Compound; Symmetry; Case; Method; Remark; Result
W; Im-3m, cubic; ordered alloy with Be substituting for 1 of 16 W atoms, neutral W15Be cell of symmetry Pm-3m, in tension along [100], other stresses relaxed; r2SCAN; "not checked against measurements; earlier instabilities weren't tested"; "ideal tensile strength (first maximum of the true stress) 26.7 GPa; engineering strain corresponding to the ideal tensile strength 12.5 %; solute-induced relative change in the host's ideal strength in tension -17.3 %"
CdS (cadmium sulfide); F-43m, cubic; in tension along [100], other stresses relaxed; HSE06 on r2SCAN geometries; "the same calculation in r2SCAN missed its lab check; a rough estimate, from a coarse k-mesh; in r2SCAN an instability sets in before the peak"; ideal strength in tension, estimated at the strain where the r2SCAN stress peaks 29.8 GPa
CdSe (cadmium selenide); P6_3mc, hexagonal; wurtzite structure, in tension along [10-10], other stresses relaxed; RPBE; the same calculation in r2SCAN missed its lab check; ideal tensile strength (first maximum of the true stress) 4.78 GPa
BN; P6_3mc, hexagonal; wurtzite structure, in tension along [0001], other stresses relaxed; HSE06 on r2SCAN geometries; the same calculation in r2SCAN missed its lab check; ideal strength in tension, estimated at the strain where the r2SCAN stress peaks 62.5 GPa
the (11-21)[1-100] symmetric tilt grain boundary in hcp Ru; -; pulled along its normal at 0 K with the lateral lattice held, 40-site bicrystal 4.7 Å across at its narrowest with boundaries 13 Å apart, 450 eV cutoff; PBEsol; "not checked against measurements; usually a few % past an instability"; peak normal stress σ_max in an ab initio tensile test 38.1 GPa
GaSb (gallium antimonide); F-43m, cubic; in tension along [110], other stresses relaxed; RPBE; the same calculation in r2SCAN missed its lab check; ideal tensile strength (first maximum of the true stress) 7.66 GPa
Σ19 (331)[1-10] symmetric tilt grain boundary in fcc Ir; -; pulled along its normal at 0 K with the lateral lattice held, 28-site bicrystal 2.7 Å across at its narrowest with boundaries 13 Å apart, 450 eV cutoff; r2SCAN; "not checked against measurements; usually a few % past an instability"; peak normal stress σ_max in an ab initio tensile test 33.7 GPa